Calculated properties

When Cd3Zn3TeS2Se3 [P31m] is calculated with GGA-PBE, the lattice constant a is 7.260 Å and the lattice constant c is 6.906 Å.